{"formula": "interstitial H at the asymmetric 52.2° grain boundary (3 -4 0)/(2 -11 10) (Σ75) in bcc Mo", "case": "site ranked 1 of 210 from the most stable by a learned potential, 0.67 solute atoms per nm²", "xc": "DFT-PBEsol", "remark": "not checked against measurements", "impurity segregation energy from the most stable site in the molybdenum bulk (negative if the impurity is bound) [eV]": -0.92}